formula; space group; case; theory; enthalpy relative to the I4mm phase [meV atom⁻¹]
AgAlO2; P63/mmc; at 8 GPa; r²SCAN+D3(BJ); -972.2